DFT results

When RbCuAlF6 (rubidium copper aluminum fluoride) [P312] is calculated with rev-vdW-DF2, the spin polarization P close to the Fermi level is -100 % and the highest spin moment of any atom is 0.736 μ_B.

We ran DFT-PBEsol on CeZnIn [P63/mmc] (+0.75% biaxial strain in the (11-20) plane) and found that its spin polarization P close to the Fermi level is 57.27 %, its highest spin moment of any atom is 0.679 μ_B, its strain energy per atom is 0.945 meV atom⁻¹ and its average in-plane stress (σxx + σyy)/2 (tensile > 0) is 0.829 GPa.

When MgRh6Ni [C2/m] is calculated with OFR2, the spin polarization P close to the Fermi level is -8.66 % and the highest spin moment of any atom is 0.563 μ_B.

We ran DFT-PBEsol on TiVO3 (titanium vanadium oxide) [Pm-3m] (remark: not the ground state) and found that its spin polarization P close to the Fermi level is 55.50 %.

When Pd2Co3Pt2Ni intermetallic [I-4m2] is calculated with DFT-r2SCAN, the spin polarization P close to the Fermi level is -69.54 % and the highest spin moment of any atom is 2.251 μ_B.

We ran OFR2 on Y3TiCo8 [R3m] (at 2.5 GPa) (remark: doubtful) and found that its spin polarization P close to the Fermi level is -42.14 % and its highest spin moment of any atom is 1.203 μ_B.

When Ti3Co3IrAl intermetallic [C2221] is calculated with DFT (LDA) (remark: doubtful: the smearing may have much effect on the result), the spin polarization P close to the Fermi level is 5.16 % and the highest spin moment of any atom is 0.518 μ_B.

We ran DFT-PBEsol on CsTlRuF6 [F-43m] and found that its spin polarization P close to the Fermi level is -100 % and its highest spin moment of any atom is 1.506 μ_B.

We ran DFT-PBEsol on V5Ru4Co intermetallic [P4/mmm] and found that its spin polarization P close to the Fermi level is -7.70 % and its highest spin moment of any atom is 0.882 μ_B.

We ran DFT-r2SCAN on DyAgCu4 [F-43m] (+2% biaxial strain in the (111) plane, other dimensions held) and found that its spin polarization P close to the Fermi level is -58.00 % and its highest spin moment of any atom is 4.642 μ_B.

When TiFeSi2 (titanium iron silicide) [Fm-3m] (using the MnFeSi2 cell parameters) is calculated with DFT (LDA), the spin polarization P close to the Fermi level is 41.90 %.

We ran DFT-PBEsol on BaVSSe2 [Amm2] (spins ferromagnetic) and found that its spin polarization P close to the Fermi level is 71.71 % and its highest spin moment of any atom is 0.938 μ_B.

When BaRhSO6 [P312] is calculated with optPBE-vdW, the spin polarization P close to the Fermi level is -55.68 % and the highest spin moment of any atom is 0.495 μ_B.

We ran DFT-PBEsol on UCo2 [Fd-3m] and found that its spin polarization P close to the Fermi level is 24.86 %.

We ran DFT-r2SCAN on UCo2Ni2Sn intermetallic [Imm2] ((100) biaxial strain, ε∥ = +3.6%, ε⊥ = 0) (remark: doubtful) and found that its spin polarization P close to the Fermi level is -61.02 % and its highest spin moment of any atom is 2.083 μ_B.

When Ta3VS6Se2 [P3m1] is calculated with rVV10 (remark: doubtful: a missing or small moment may come from starting with too little spin, or none), the spin polarization P close to the Fermi level is -4.35 %.

When MoFeCo4Al2 intermetallic [R-3m] is calculated with DFT-r2SCAN (remark: doubtful: two programs disagree under PBEsol), the spin polarization P close to the Fermi level is 98.88 %.

When WCu7 intermetallic [Fm-3m] (using the WRh7 cell parameters) is calculated with DFT (LDA), the spin polarization P close to the Fermi level is -14.64 %.

When Na2ScTiSe4 [P2/m] is calculated with DFT-PBEsol, the spin polarization P close to the Fermi level is 75.08 % and the highest spin moment of any atom is 0.723 μ_B.

When CaNiO2 (calcium nickel oxide) [P4/mmm] (under an applied pressure of 12 GPa) is calculated with LDA (VWN) (remark: doubtful), the spin polarization P close to the Fermi level is -33.13 %.

When Ni3Ag intermetallic [Pm-3m] is calculated with BLYP, the spin polarization P close to the Fermi level is -75.87 % and the highest spin moment of any atom is 0.570 μ_B.

We ran OFR2 on Ru3CoAgAl4 intermetallic [Fmm2] (+3.6% equibiaxial strain in (001)) and found that its spin polarization P close to the Fermi level is -7.95 % and its highest spin moment of any atom is 1.893 μ_B.

When Ta3Cr4 intermetallic [I4/mmm] (using the Ta3Nb4 cell parameters) is calculated with MVS, the spin polarization P close to the Fermi level is -7.50 % and the highest spin moment of any atom is 3.280 μ_B.

We ran DFT-r2SCAN on TiCuAgF8 [P3m1] (at 12 GPa) and found that its spin polarization P close to the Fermi level is -51.12 %.